TaNi3 intermetallic [Fmmm] by DFT-PBEsol -> density of states within about 0.4 eV of the Fermi level 0.442 states/eV per atom
yttrium rhodium aluminum germanide YRhAl4Ge2 [R-3m], Al_Ge^{0}, 32-atom cell by DFT-HSE06 -> density of states within about 0.4 eV of the Fermi level 0.235 states/eV per atom
NiAs-type AlAs [P63/mmc], S substituting for As, 5.56% S by DFT-HSE06 (remark: doubtful) -> density of states within about 0.4 eV of the Fermi level 0.083 states/eV per atom
potassium tantalum lead oxide K3Ta2PbO9 [P-3m1], Ba_K (site 1 of 2), 1 in 6 by r²SCAN+SOC -> density of states within about 0.4 eV of the Fermi level 0.376 states/eV per atom
Cu4AuSn intermetallic [C2] by DFT (LDA) -> density of states within about 0.4 eV of the Fermi level 0.272 states/eV per atom
Hf3CN2 [P4/mmm], Vac_N^{0} (site 3 of 3), 48-atom cell by SG4 -> density of states within about 0.4 eV of the Fermi level 0.241 states/eV per atom
Pt6AuSn [P4/mmm], neutral Au-on-Sn antisite, 32-atom cell by DFT-HSE06 -> density of states within about 0.4 eV of the Fermi level 0.697 states/eV per atom
hafnium vanadium hydride HfV2H4 [I4_1/a], Ni_V, 25% Ni by DFT-HSE06 -> density of states within about 0.4 eV of the Fermi level 0.308 states/eV per atom
Ba2IrCu intermetallic [R3m], Ag_Cu, 1 in 7 by DFT-r2SCAN -> density of states within about 0.4 eV of the Fermi level 0.643 states/eV per atom
Co5NiGa6 intermetallic [Cmmm] by SOGGA -> density of states within about 0.4 eV of the Fermi level 0.576 states/eV per atom, spin polarisation near the Fermi level 12.31 %, largest spin moment on one atom 0.377 μB
iron gallium silicide Fe6GaSi [P4/mmm], Os_Fe (site 2 of 3), 8.33% Os by DFT-PBEsol -> density of states within about 0.4 eV of the Fermi level 1.046 states/eV per atom, spin polarisation near the Fermi level 12.59 %, net spin moment of the cell 18.33 μB, largest spin moment on one atom 2.576 μB
ordered YAs0.75Sb0.25 [Cmmm] by DFT-PBEsol -> density of states within about 0.4 eV of the Fermi level 0.147 states/eV per atom
Y6RhZn [C2/m], Al substituting for Zn, 1 in 4 by vdW-DF-C09 -> density of states within about 0.4 eV of the Fermi level 1.280 states/eV per atom
pentaniobium trisilicide (Nb5Si3) [Fmmm], Li_Si (site 2 of 3), 1 in 12 by HISS -> density of states within about 0.4 eV of the Fermi level 0.236 states/eV per atom
PtCu5 intermetallic [P4/mmm] by optPBE-vdW -> density of states within about 0.4 eV of the Fermi level 0.406 states/eV per atom
Sn7Ge2Si5 [R3m], Al substituting for Ge (next to 1 Si and 3 Sn), 1 in 6 by rev-vdW-DF2 -> density of states within about 0.4 eV of the Fermi level 0.114 states/eV per atom